Computed values

At the DFT (r2SCAN) level, Hg2SeTe (R3m) (on the lattice of Cd2SeTe) (remark: without LO-TO splitting) shows a highest zone-center phonon of 163 cm-1.
According to DFT-PBE, ScGaO3 (#161) has a density of 4.937 g/cm³, a mean distance to the nearest neighbour of 1.975 Å, a lattice constant a of 5.217 Å, a lattice constant c of 13.93 Å and a mean distance from the Ga site to its 6 nearest neighbours of 2.049 Å.
According to DFT-PBEsol, ZnN2H4Se (P21) (on the lattice of ZnN2H4Te) has a lowest optical phonon at the zone centre (negative if imaginary) of 59.38 cm⁻¹.
According to DFT-PBE, Ta2NbN3 (#187) (+1.6% [1-100] uniaxial strain) has a volume of 11 Å³/atom.
According to DFT (LDA), Sc2CuSnN4 (#187) has a density of states within about 0.2 eV of the Fermi level of 0.410 states/eV per atom.
According to optB88-vdW, Cd2STe (R3m) has a volume of 31 Å³/atom.
According to SevenNet-l3i5 (machine-learned potential), TiAl3N4 (#215) (remark: without LO-TO splitting) has a highest zone-center phonon of 582 cm-1.
According to rev-vdW-DF2, W2SSe3 (#25) has a formation energy of -0.7 eV/atom.
According to DFT-PBE, Sr3Ru2SnO9 (#123) has a magnetic moment of 0.3 μB/atom.
At the CHGNet 0.3.0 (machine-learned potential) level, SnGe9Si6 (#156) ((0001) plane strained biaxially by -1.2%) shows a volume of 23 Å³/atom.
According to MACE-MPA-0 (machine-learned potential), Ge2AlTaO6 (#225) (remark: without LO-TO splitting) has a highest zone-center phonon of 863 cm-1.
According to DFT-PBEsol, WMo (P2/m) (+1% biaxial strain in the (001) plane) has a density of states within about 0.2 eV of the Fermi level of 0.530 states/eV per atom, an energy relative to the unstrained cell of 4.941 meV/atom and a mean in-plane stress, positive in tension of 5.053 GPa.
According to DFT-PBEsol, Mg8S7Se (#156) (-0.5% [0001] uniaxial strain) has a volume of 23 Å³/atom.
At the DFT-PBE level, palladium diantimonide (#205) (remark: without LO-TO splitting) shows a highest zone-center phonon of 181 cm-1.
At the DFT-PBE level, HfZrSi2O8 (#21) (remark: doubtful) shows an electron effective mass of 1.23 m_e.
According to DFT-PBE, Al2TeO6 (P42/mnm) has a density of 5.143 g/cm³, a lattice constant a of 4.508 Å, a lattice constant c of 8.821 Å and a mean distance from the Al site to its 6 nearest neighbours of 1.922 Å.